At the PBEsol level, ordered BaGe0.5Si0.5N2 in I-4 shows a bulk modulus of 126 GPa. At the PBEsol level, ZnCu2SiS2Se2 in Fmm2 shows a bulk modulus of 82 GPa. According to PBEsol, VTiZrO in Immm has a bulk modulus of 171 GPa. At the BEEF-vdW level, CsGeSb in P3m1 shows a bulk modulus of 22 GPa. According to PET-MAD-S 1.6 (machine-learned potential), AgNaTe in F-43m has a bulk modulus of 33 GPa. According to PBEsol, Ag3AlGa2Se6 in P31m has a bulk modulus of 70 GPa. According to PET-MAD-S 1.6 (machine-learned potential), ordered Sn0.2Ge0.4Si0.4 in Cm has a bulk modulus of 67 GPa. According to SevenNet-0 (machine-learned potential), Rb2NaZnF6 in Fm-3m has a bulk modulus of 37 GPa. At the MACE-MPA-0 (machine-learned potential) level, Bi4As2Se3O in Cm shows a bulk modulus of 29 GPa. According to MACE-MPA-0+D3(BJ) (machine-learned potential), CaOBr in C2/m has a bulk modulus of 21 GPa. According to LDA, half-Heusler HfIrBi in F-43m has a bulk modulus of 161 GPa. According to PBEsol, ordered Ga0.25Al0.75P0.25Sb0.75 in R3m has a bulk modulus of 57 GPa. At the PET-OMAD-S+D3(BJ) (machine-learned potential) level, Zn2GeSiSb4 in I-4 shows a bulk modulus of 57 GPa. At the PBEsol level, LiK2I2Br in Immm shows a bulk modulus of 15 GPa. According to PBEsol, Cu3CrTe4 in P-43m has a bulk modulus of 30 GPa. At the PBEsol level, SnPbMg2S4 in P2/m shows a bulk modulus of 68 GPa. According to PET-MAD-S 1.6 (machine-learned potential), La6As2SbBi3 in C2/m has a bulk modulus of 47 GPa. At the HSE06 level, GaAgRhMg in F-43m shows a bulk modulus of 122 GPa. According to PBEsol, PbAlFe2Mn4 in I4/mmm has a bulk modulus of 146 GPa. At the PBEsol level, PbBaSe2 in P63/mmc shows a bulk modulus of 45 GPa. At the PBEsol level, ordered Zr0.5Hf0.5N in P-6m2 shows a bulk modulus of 275 GPa. According to PET-OMAD-S (machine-learned potential), PtRuMoTa in Pmmm has a bulk modulus of 287 GPa. According to PBEsol, SrSi2 in P63/mmc has a bulk modulus of 59 GPa. Experimentally, SrSi2 (SrSi2 type, P4332) has a bulk modulus of 50.3 GPa. According to EAM (force field), AlZr6Mg in P4/mmm has a bulk modulus of 95 GPa.